Calculated properties

| crystal | system | theory | remark | ¹⁷O quadrupolar coupling constant C_Q [MHz] |
|---|---|---|---|---|
| amorphous InGaZnO4 | O atom (bonded to 3 In; 3.21 Å from the defect) at an O vacancy (charge 0; the missing O was bonded to 2 In, 1 Ga and 1 Zn; nearest metals In at 1.9 Å, Zn at 2.0 Å, Ga at 2.0 Å, In at 2.1 Å and Zn at 3.3 Å) | HSE06 on r2SCAN geometries | such values missed their lab check; a learned potential made the glass | 4.60 |